When the (11-20) facet of AlGaInP3 (P3m1, no. 156) (6.0 Å thick film) is calculated with RPBE+D3, the ionization energy is 5.43 eV. When the (10-10) facet of indium(III) nitride (9.2 Å thick film) is calculated with PBE+D3, the ionization energy is 5.13 eV. When the (100) surface of Si2CN4 (Aea2) (13.8 Å film) is calculated with GGA-PBEsol, the ionization energy is 6.62 eV. We ran GGA-PBEsol on a (110) film of AlAs (about 14 Å thick) and found that its ionization energy is 5.37 eV. We ran GGA-PBEsol on the (10-10) facet of wurtzite copper iodide (3.6 Å thick film) and found that its ionization energy is 4.61 eV. In experiments on CuI (F-43m), the ionisation energy is 5.2 eV. We ran LDA on the (11-20) facet of Al2AsSb (R3m, no. 160) (6.2 Å thick film) and found that its ionization energy is 5.26 eV. We ran HSE06@PBE on the (11-20) facet of Al2PAs (R3m, no. 160) (7.9 Å thick film) and found that its ionization energy is 5.95 eV. We ran HSE on the (11-20) facet of Al2CS (R3m, no. 160) (6.9 Å thick film) and found that its ionization energy is 5.34 eV.